DFT results

With r²SCAN, we obtain for Mg2Ga6Al (space group Amm2) a free-carrier plasma frequency of 7.01 eV, an RMS Fermi velocity of 9.98 ×10⁵ m/s, an electrical resistivity times electron MFP of 10.7 ×10⁻¹⁶ Ω m², a minimum plasma energy ħω_p of 6.48 eV, a Drude plasma energy (maximum over directions) of 7.38 eV and a resistivity scaling figure of merit ρλ for the best axis of 10.3 ×10⁻¹⁶ Ω m².